{"compound": "hexagonal niobium disilicide", "system": "(11-20)-oriented surface, 6.4 Å thick layer", "method": "LDA", "remark": "doubtful: it includes the strain energy of another functional's geometry", "surface energy [J/m²]": 2.43}